Cu2InAlO4 (space group C2/m), neutral Al vacancy, 32-atom cell
functional: DFT-r2SCAN
avg. 1NN radial relaxation around the defect (+ outward, − inward): 0.259 Å
maximum host-atom displacement: 0.424 Å

Ag6Y2Ca (space group #191), neutral Y antisite on the Ag site, 27-atom cell
functional: DFT-r2SCAN
avg. 1NN radial relaxation around the defect (+ outward, − inward): 0.015 Å
maximum host-atom displacement: 0.364 Å

Sn2GeSe3 (space group #156), neutral missing Se atom (site 3 of 3), 24-atom cell
functional: DFT-PBEsol
avg. 1NN radial relaxation around the defect (+ outward, − inward): -0.143 Å
maximum host-atom displacement: 0.295 Å

Nb4ZnC2P (space group P-6m2), neutral Nb-on-Zn antisite, 32-atom cell
functional: DFT-r2SCAN
avg. 1NN radial relaxation around the defect (+ outward, − inward): 0.002 Å
maximum host-atom displacement: 0.062 Å

Ni2SrSi2N (space group #139), neutral missing N atom, 30-atom cell
functional: DFT-r2SCAN
avg. 1NN radial relaxation around the defect (+ outward, − inward): 0.071 Å
maximum host-atom displacement: 0.071 Å

Ru2Sr3LiO9 (space group #147), neutral missing Sr atom (site 1 of 2), 45-atom cell
functional: DFT-r2SCAN
avg. 1NN radial relaxation around the defect (+ outward, − inward): 0.036 Å
maximum host-atom displacement: 0.098 Å

CaCrP2O7 (space group P-1), neutral Ca vacancy, 44-atom cell
functional: DFT-HSE06
remark: not the ground state
avg. 1NN radial relaxation around the defect (+ outward, − inward): 0.244 Å
maximum host-atom displacement: 1.068 Å

Ga2In3N5 (space group #44), neutral Ga antisite on the In site (site 1 of 2), 30-atom cell
functional: DFT-r2SCAN
avg. 1NN radial relaxation around the defect (+ outward, − inward): -0.161 Å
maximum host-atom displacement: 0.180 Å

MgPtAs (space group F-43m), neutral As-on-Pt antisite, 48-atom cell
functional: DFT-r2SCAN
avg. 1NN radial relaxation around the defect (+ outward, − inward): 0.141 Å
maximum host-atom displacement: 0.165 Å

Ge5S2Se2Te (space group #8), neutral missing Ge atom (site 5 of 5), 30-atom cell
functional: DFT-PBEsol
avg. 1NN radial relaxation around the defect (+ outward, − inward): 0.228 Å
maximum host-atom displacement: 0.235 Å

In3TiMg2S8 (space group #166), neutral missing Mg atom, 28-atom cell
functional: DFT-r2SCAN
avg. 1NN radial relaxation around the defect (+ outward, − inward): -0.027 Å
maximum host-atom displacement: 0.307 Å

ScPoBr (space group Pmmn), neutral Br vacancy, 24-atom cell
functional: r2SCAN+D3(BJ)
avg. 1NN radial relaxation around the defect (+ outward, − inward): 0.386 Å
maximum host-atom displacement: 0.386 Å

Cd3MgSeTe3 (space group #156), neutral missing Cd atom (next to 1 Se and 3 Te), 32-atom cell
functional: DFT-r2SCAN
avg. 1NN radial relaxation around the defect (+ outward, − inward): -0.190 Å
maximum host-atom displacement: 0.193 Å

MgPb3S3Se (space group P1), neutral Mg vacancy, 32-atom cell
functional: DFT-r2SCAN
avg. 1NN radial relaxation around the defect (+ outward, − inward): 0.272 Å
maximum host-atom displacement: 0.395 Å

Ba3Sc2BiO9 (space group P-3m1), neutral Sc-on-Ba antisite (site 1 of 2), 30-atom cell
functional: DFT-PBEsol
avg. 1NN radial relaxation around the defect (+ outward, − inward): -0.036 Å
maximum host-atom displacement: 1.124 Å

Rb2MgCdF6 (space group Fm-3m), neutral F vacancy, 30-atom cell
functional: DFT-r2SCAN
avg. 1NN radial relaxation around the defect (+ outward, − inward): -0.026 Å
maximum host-atom displacement: 0.251 Å

Ru3CuAl4 (space group P4/mmm), neutral Ru vacancy (site 3 of 3), 32-atom cell
functional: DFT-r2SCAN
avg. 1NN radial relaxation around the defect (+ outward, − inward): -0.004 Å
maximum host-atom displacement: 0.091 Å

Pd9SrBa2 (space group #12), neutral missing Pd atom (site 1 of 3), 36-atom cell
functional: DFT-r2SCAN
avg. 1NN radial relaxation around the defect (+ outward, − inward): 0.054 Å
maximum host-atom displacement: 0.095 Å

Cr2MnS4 (space group #2), neutral missing Cr atom, 28-atom cell
functional: DFT-PBEsol
avg. 1NN radial relaxation around the defect (+ outward, − inward): 0.037 Å
maximum host-atom displacement: 0.161 Å

Ru4Zn2GaGe (space group P4/mmm), neutral Ru-on-Ge antisite, 32-atom cell
functional: DFT-r2SCAN
avg. 1NN radial relaxation around the defect (+ outward, − inward): 0.041 Å
maximum host-atom displacement: 0.045 Å

Sb4SeTe5 (space group #44), neutral Te antisite on the Sb site (site 4 of 4), 30-atom cell
functional: DFT-r2SCAN
avg. 1NN radial relaxation around the defect (+ outward, − inward): 0.139 Å
maximum host-atom displacement: 0.420 Å

NbTi5CN5 (space group #156), neutral missing C atom, 48-atom cell
functional: DFT-r2SCAN
avg. 1NN radial relaxation around the defect (+ outward, − inward): 0.081 Å
maximum host-atom displacement: 0.123 Å

Pt5Cu3 (space group P1), neutral Pt vacancy (site 1 of 5), 24-atom cell
functional: DFT-r2SCAN
avg. 1NN radial relaxation around the defect (+ outward, − inward): -0.051 Å
maximum host-atom displacement: 0.093 Å

CuPt3Sc2Si4 (space group #115), neutral Si antisite on the Pt site (5-fold site), 40-atom cell
functional: DFT-r2SCAN
avg. 1NN radial relaxation around the defect (+ outward, − inward): 0.028 Å
maximum host-atom displacement: 0.056 Å

KRb2TeH (space group #123), neutral missing H atom, 40-atom cell
functional: DFT-r2SCAN
avg. 1NN radial relaxation around the defect (+ outward, − inward): 0.051 Å
maximum host-atom displacement: 0.100 Å

CaLa2SnN (space group P4/mmm), neutral La vacancy, 30-atom cell
functional: DFT-r2SCAN
avg. 1NN radial relaxation around the defect (+ outward, − inward): 0.135 Å
maximum host-atom displacement: 0.300 Å

Bi3Pd2Ba (space group #166), neutral missing Pd atom (next to 6 Bi), 24-atom cell
functional: DFT-r2SCAN
avg. 1NN radial relaxation around the defect (+ outward, − inward): 0.023 Å
maximum host-atom displacement: 0.031 Å

MgRh2Pt (space group P4/mmm), neutral Mg vacancy, 32-atom cell
functional: DFT-r2SCAN
avg. 1NN radial relaxation around the defect (+ outward, − inward): -0.063 Å
maximum host-atom displacement: 0.080 Å

Ag4Lu (space group #12), neutral missing Lu atom, 30-atom cell
functional: DFT-r2SCAN
avg. 1NN radial relaxation around the defect (+ outward, − inward): -0.077 Å
maximum host-atom displacement: 0.144 Å

EuCl2 (space group Pnma), neutral Cl vacancy (12-fold site), 24-atom cell
functional: DFT-PBEsol
avg. 1NN radial relaxation around the defect (+ outward, − inward): -0.095 Å
maximum host-atom displacement: 0.215 Å

In2PdPtBa (space group #129), neutral missing Pd atom, 30-atom cell
functional: DFT-r2SCAN
avg. 1NN radial relaxation around the defect (+ outward, − inward): -0.113 Å
maximum host-atom displacement: 0.124 Å

LuYLa2O6 (space group #14), neutral Lu antisite on the Y site, 40-atom cell
functional: DFT-HSE06
avg. 1NN radial relaxation around the defect (+ outward, − inward): -0.024 Å
maximum host-atom displacement: 0.032 Å